DFT results

Formula	Symmetry	Functional	Result
VAg	P4/nmm	TM	volume 15.1 Å³/atom
MgCdZn2O4	P-42m	mBEEF	electron effective mass 0.24 m_e